First-principles data

When the reaction Si-H* + Si2Cl6 → Si-Cl* + SiH(SiCl3)Cl2 (ligand's swap with surface hydrogen; SiCl3 = trichlorosilyl) on dimerized silicon (100)-(2×1) with one Si–H bond per dimer atom (computational cell spanning 1.18 nm^2) is calculated with r2SCAN+rVV10, the change in the cell's outward dipole (at the transition state, from the surface before the step) is -0.38 e Å, the Hirshfeld charge of the reacting H atom (at the transition state) is -0.09 e, the Hirshfeld charge of the reacting Cl atom (at the transition state) is -0.10 e and the change in the cell's outward dipole (after the step, with any gaseous product gone, from the surface before the step) is -0.13 e Å.

We ran r2SCAN+rVV10 on the etch step (*Ge)2(*GeH)GeF + HF(g) + HF(g) → (*Ge)2GeF2 + *GeH2 + HF(g) (HF breaking the Ge-Ge dimer bond, with a second HF as the proton's relay) on dimerized Ge(100)-(2×1) with one terminal Ge-H bond per dimer atom (lateral cell size: 1.28 nm²) and found that its change in the cell's outward dipole (at the transition state, from the surface before the step) is 0.13 e Å and its change in the cell's outward dipole (after the step, with any gaseous product gone, from the surface before the step) is -0.03 e Å.

We ran r2SCAN+rVV10 on the reaction N-SiH2I* + NH2 → N-SiH2(NH2)* + I (ligand's substitution by a radical; following N-H* + SiH2I2 → N-SiH2I* + HI; the grafted Si is bonded to one NH of the surface) on β-Si3N4(0001) with 6.0 NH2 and 6.0 NH per nm² (1.50 nm² cell) and found that its change in the cell's outward dipole (after the step, with any gaseous product gone, from the surface before the step) is 0.42 e Å.

When the etch step (*O)SiF3 + HCl(g) + H2O(g) → *OH + H2O(g) + SiClF3(g) (HCl breaking the last Si-O back bond, with H2O as the proton's relay; once the site has reacted with 1 HF) on α-quartz SiO2(0001) with a silanol number of 9.7 OH/nm² (all geminal) (lateral cell size: 1.44 nm²) is calculated with r2SCAN+rVV10, the change in the cell's outward dipole (after the step, with any gaseous product gone, from the surface before the step) is 0.21 e Å.

When the etch step (*Ge)2(*SiH)GeH + NF2(g) → (*Ge)2(*SiH)Ge• + NHF2(g) (NF2• taking H) on (100) surface of Si0.5Ge0.5 in the 2×1 reconstruction with one H at each end of every dimer (lateral cell size: 1.22 nm²) is calculated with r2SCAN+rVV10 (remark: one random arrangement of the alloy), the change in the cell's outward dipole (at the transition state, from the surface before the step) is -0.15 e Å, the Hirshfeld charge of the reacting Ge atom (at the transition state) is 0.04 e, the Hirshfeld charge of the reacting H atom (at the transition state) is -0.03 e, the Hirshfeld charge of the reacting N atom (at the transition state) is 0.10 e and the change in the cell's outward dipole (after the step, with any gaseous product gone, from the surface before the step) is -0.02 e Å.